DFT results

Al1 F6 Li1 Zn1 (P312, trigonal)
functional: r2SCAN
calculated least direct gap: 7.26 eV

Br6 Cs1 Cu2 Sc1 (P-1, triclinic), element: Cu, temperature: 600, vacancies: 0
functional: PET-MAD, by classical dynamics
remark: an upper limit
log10 of Cu's tracer diffusion coefficient (or its upper limit) at 600 K in the perfect crystal, in dynamics under a universal potential: -6.13 cm²/s
log10 of Cu's ionic conductivity (or its upper limit) at 600 K in the perfect crystal, in dynamics under a universal potential: -1.95 S/cm

Ga3InAs4 structure under an imposed strain of +1.5%
functional: golden rule with model ε(q) on k·p from HSE with spin-orbit coupling, exact exchange interpolated by composition
log10 of the direct hole Auger coefficient Cp: -28.03 cm⁶/s

magnesiotaaffeite-2N'2S (Mg3BeAl8O16)
functional: r2SCAN+U, scaled to measurement
energy of Mn²⁺'s emission from r2SCAN+U: 2.45 eV